Computed values

r2SCAN on HSE06 geometries gives Cu incorporated on the Hf sublattice in monoclinic hafnium oxide (charge 0, spin 1/2, about C1 symmetry, nucleus: Cu with 4 O at 1.81 to 1.89 Å, part of the defect, 3.06 Å from the atom with the most spin) (remark: a lower, rearranged state exists) a net spin on the atom (in its Voronoi cell) of 0.002 electrons.
DFT-HSE06 gives Hf in an interstitial position in diamond cubic silicon (Fd$\bar{3}$m) (charge +1, spin 3/2, about Td symmetry, nucleus: Si with 4 Si at 2.36 Å, 8.06 Å from the atom with the most spin, mean of 24 alike) a net spin on the atom (in its Voronoi cell) of 0.005 electrons, a net s spin on the atom (in its PAW sphere) of 0.001 electrons and a net p spin on the atom (in its PAW sphere) of 0.001 electrons.